Simulation summary

Within DFT (PBEsol), tetragonal HfZrSe4 (#119) (-1.5% uniaxial strain along [001]) is found to have a softest optical mode frequency at q = 0 (negative if unstable) of 27.57 1/cm.